Calculated properties

According to AM05, trigonal TaSi$_5$C$_6$ (space group P3m1, no. 156) (+3% (0001) biaxial strain) has a near-Fermi-level density of states (DOS, window half-width ≈ 0.4 eV) of 0.169 states/eV per atom.
According to RPBE, monoclinic Ni$_7$PtGe$_2$Si$_6$ (space group Pm, no. 6) (-1.2% (010) biaxial strain) has a near-Fermi-level density of states (DOS, window half-width ≈ 0.4 eV) of 0.281 states/eV per atom.
According to AM05, orthorhombic ordered Sn$_{0.25}$Si$_{1.25}$Ge$_{0.5}$C (space group Pmm2, no. 25) has a near-Fermi-level density of states (DOS, window half-width ≈ 0.4 eV) of 0.156 states/eV per atom.
At the vdW-DF-cx level, tetragonal CoFeMn (space group I4mm, no. 107) shows a near-Fermi-level density of states (DOS, window half-width ≈ 0.4 eV) of 1.448 states/eV per atom and a maximum spin magnetic moment on a single atom of 1.703 μ_B.
At the LAK level, monoclinic ordered Sn$_{0.375}$Si$_{0.625}$ (space group Cm, no. 8) (-2.4% [100] uniaxial strain) (remark: doubtful) shows a near-Fermi-level density of states (DOS, window half-width ≈ 0.4 eV) of 0.072 states/eV per atom.
According to DFT-PBEsol, cubic Bi$_3$Sr$_4$ (space group I$\bar{4}$3d, no. 220) (+1.2% [111] uniaxial strain) (remark: doubtful) has a near-Fermi-level density of states (DOS, window half-width ≈ 0.4 eV) of 0.544 states/eV per atom.
According to DFT (r2SCAN), monoclinic AuK$_2$F$_4$ (space group C2/m, no. 12) (initially C2/m) (remark: doubtful) has a near-Fermi-level density of states (DOS, window half-width ≈ 0.4 eV) of 0.337 states/eV per atom.
At the GFN1-xTB (tight binding) level, NbW2MoS8 (space group P3m1) shows a near-Fermi-level density of states (DOS, window half-width ≈ 0.4 eV) of 0.255 states/eV per atom, an isotropic shear modulus μ (Hill approximation) of 21.97 GPa, an E$_{Hill}$ of 58.57 GPa, a C$_{11}$ of 166.9 GPa, a C$_{12}$ of 40.07 GPa and a C$_{13}$ of 13.92 GPa.
At the DFT-PBE level, trigonal Mo$_3$Nb$_3$CN$_5$ (space group P3m1, no. 156) shows a near-Fermi-level density of states (DOS, window half-width ≈ 0.4 eV) of 0.583 states/eV per atom, a spin polarization near the Fermi level of 1.87 % and a maximum spin magnetic moment on a single atom of 0.322 μ_B.
At the DFT-PBE level, trigonal Nb$_2$CN (space group P$\bar{3}$m1, no. 164) (P$\bar{3}$m1 ordering, 25% unlike pairs) shows a near-Fermi-level density of states (DOS, window half-width ≈ 0.4 eV) of 0.400 states/eV per atom.
At the DFT (LDA) level, trigonal Co$_9$NbTa$_2$ (space group P$\bar{3}$m1, no. 164) (external pressure of 7.5 GPa) shows a near-Fermi-level density of states (DOS, window half-width ≈ 0.4 eV) of 1.026 states/eV per atom.
According to GFN1-xTB (tight binding), NbWS3Se (space group C2/m) (-0.75% biaxial strain in the (100) plane) (remark: doubtful: the cells may differ in a second way, such as a distortion that only some of them made, so their differences needn't come from the stated change) has a near-Fermi-level density of states (DOS, window half-width ≈ 0.4 eV) of 0.538 states/eV per atom and an E$_{strained}$ − E$_{unstrained}$ of 0.223 meV per atom.
According to DFT (r2SCAN), WMo3N4 (space group P63mc) (-1% biaxial strain in the (0001) plane) has a near-Fermi-level density of states (DOS, window half-width ≈ 0.4 eV) of 0.375 states/eV per atom, an E$_{strained}$ − E$_{unstrained}$ of 3.849 meV per atom and an average in-plane normal stress (+ tensile, − compressive) of -6.377 GPa.
According to DFT-PBE, trigonal TaSi$_3$C$_4$ (space group P3m1, no. 156) (+1.6% [11$\bar{2}$0] uniaxial strain) has a near-Fermi-level density of states (DOS, window half-width ≈ 0.4 eV) of 0.151 states/eV per atom.
According to PBE+D3(BJ), monoclinic SnZrHf$_2$Te$_8$ (space group P2/m, no. 10) has a near-Fermi-level density of states (DOS, window half-width ≈ 0.4 eV) of 0.362 states/eV per atom.
At the DFT (r2SCAN) level, trigonal Ni$_4$Pt$_3$Ge$_3$Si (space group P3m1, no. 156) shows a near-Fermi-level density of states (DOS, window half-width ≈ 0.4 eV) of 0.414 states/eV per atom.
At the DFT (r2SCAN) level, monoclinic ordered Hf$_{0.5}$Zr$_{0.5}$TiMoN$_3$ (space group Pm, no. 6) (-2% (001) biaxial strain) shows a near-Fermi-level density of states (DOS, window half-width ≈ 0.4 eV) of 0.306 states/eV per atom, an E$_{strained}$ − E$_{unstrained}$ of 12.80 meV per atom and an average in-plane normal stress (+ tensile, − compressive) of -9.534 GPa.
According to DFT-PBE, monoclinic Ni$_7$PdSi$_8$ (space group Pm, no. 6) (-1% (010) biaxial strain) has a near-Fermi-level density of states (DOS, window half-width ≈ 0.4 eV) of 0.292 states/eV per atom, an E$_{strained}$ − E$_{unstrained}$ of 1.140 meV per atom and an average in-plane normal stress (+ tensile, − compressive) of -1.303 GPa.
At the WC level, hexagonal WZrO$_2$ (space group P$\bar{6}$, no. 174) shows a near-Fermi-level density of states (DOS, window half-width ≈ 0.4 eV) of 0.586 states/eV per atom.
At the DFT (r2SCAN) level, Ti2CrN3 (space group C2/c) shows a near-Fermi-level density of states (DOS, window half-width ≈ 0.4 eV) of 0.436 states/eV per atom, a spin polarization near the Fermi level of 10.87 % and a maximum spin magnetic moment on a single atom of 2.477 μ_B.
At the DFT (r2SCAN) level, trigonal Ni$_9$Fe$_2$Mn (space group P$\bar{3}$m1, no. 164) (+0.75% (0001) biaxial strain) shows a near-Fermi-level density of states (DOS, window half-width ≈ 0.4 eV) of 0.548 states/eV per atom, a spin polarization near the Fermi level of -45.72 % and a maximum spin magnetic moment on a single atom of 3.615 μ_B.
According to DFT-PBEsol, monoclinic Sn$_3$TiS$_4$Te$_4$ (space group C2/m, no. 12) has a near-Fermi-level density of states (DOS, window half-width ≈ 0.4 eV) of 0.397 states/eV per atom.
At the DFT (r2SCAN) level, tetragonal AuLiSb (space group P4$_2$22, no. 93) shows a near-Fermi-level density of states (DOS, window half-width ≈ 0.4 eV) of 0.389 states/eV per atom and an E − E(F$\bar{4}$3m ordering) of 95.53 meV per atom.
According to DFT-PBE, monoclinic Nb$_2$Ti$_4$C$_3$N$_3$ (space group Pm, no. 6) (+0.8% (001) biaxial strain) has a near-Fermi-level density of states (DOS, window half-width ≈ 0.4 eV) of 0.338 states/eV per atom.